First-principles data

Calculations on Sn2Nb (No. 140) with r2SCAN (remark: doubtful) yield a product of resistivity and electron mean free path along the c direction of 12.03 10⁻¹⁶ Ω m². With r2SCAN, we obtain for Li2B (R-3m) a product of resistivity and electron mean free path along the c direction of 35.81 10⁻¹⁶ Ω m². With r2SCAN, we obtain for CuZnYSi2 (No. 119) a product of resistivity and electron mean free path along the c direction of 21.98 10⁻¹⁶ Ω m². With PBEsol, we obtain for AlY3Mg2 (No. 164) (same cell size and shape as Mg2Y3In) a product of resistivity and electron mean free path along the c direction of 17.73 10⁻¹⁶ Ω m². Calculations on PdTa2 (No. 140) (same cell size and shape as Ta2Ni) with r2SCAN yield a product of resistivity and electron mean free path along the c direction of 8.595 10⁻¹⁶ Ω m². Calculations on Ca2AuB (R3m) with r2SCAN (remark: doubtful) yield a product of resistivity and electron mean free path along the c direction of 31.00 10⁻¹⁶ Ω m². With r2SCAN, we obtain for Ru3ScB2 (No. 191) (same cell size and shape as LuRu3B2) a product of resistivity and electron mean free path along the c direction of 8.508 10⁻¹⁶ Ω m². Calculations on Ga2InTi3 (No. 123) with r2SCAN yield a product of resistivity and electron mean free path along the c direction of 44.22 10⁻¹⁶ Ω m².